First-principles data

[HISS] monoclinic HfTiMoSi6 (hafnium titanium molybdenum silicide) (space group P2, #3), substitutional scandium on the titanium site (Sc_Ti), sublattice concentration 1/4: N(E) within ~0.4 eV of EF = 0.210 states/eV per atom
[r2SCAN+SOC] monoclinic Y2Hf2N3 (yttrium hafnium nitride) (space group C2/m, #12), (001)-oriented surface, thickness t = 10.9 Å: vacuum work function = 3.72 eV
[DFT (r2SCAN)] C11b Cr2Al (space group I4/mmm, #139), substitutional cadmium on the aluminum site (Cd_Al), sublattice concentration 1/9: N(E) within ~0.4 eV of EF = 0.720 states/eV per atom
[revPBE0] Cd3HgZn2Se6 (space group Cm), neutral Se vacancy (next to 2 Cd, 1 Hg and 1 Zn), 36-atom cell: theoretical width of the largest electronic gap close to EF = 2.719 eV, theoretical energy gap between occupied and unoccupied states = 2.719 eV
[r2SCAN+D3(BJ)] rhombohedral Hf2TiTe6 (hafnium titanium telluride) (space group R-3, #148): theoretical band-gap energy = 0.00 eV
[rVV10] Sr2ZnO2I2 (space group I4/mmm), sheet, 1 layer: CBM depth below vacuum = 3.97 eV
[PBEsol+D3(BJ)] orthorhombic Sr3Sn2O7 (strontium tin oxide) (space group Cmcm, #63), substitutional bismuth on the strontium site (Bi_Sr) (5-fold site), sublattice concentration 1/6 (remark: doubtful: it includes the strain energy of another functional's geometry): substitution energy E_sub = 5.90 eV
[DFT (PBEsol)] 3R β-CuCNS (space group R3m), Pt substituting for Cu, 1 in 8: substitution energy E_sub = 1.71 eV
[LAK] trigonal KScSe2 (potassium scandium selenide) (space group P-3m1, #164), (10-10)-oriented surface, thickness t = 13.6 Å (remark: doubtful: it includes the strain energy of another functional's geometry): surface energy = 0.46 J/m^2
[BEEF-vdW] orthorhombic intermetallic Gd3Pd3CdSn2 (space group Amm2, #38) (remark: doubtful: it includes the strain energy of another functional's geometry): formation energy per atom = -0.77 eV/atom
[optB88-vdW] Sc2Ta3C4 (space group C2/m), (001) surface, 6.9 Å film: vacuum work function = 2.75 eV
[DFT (PBEsol)] orthorhombic intermetallic Pd3Cu13 (space group Amm2, #38), neutral boron in an interstitial position (B_i), Pd-rich limit, 32-atom supercell: E_form = 0.76 eV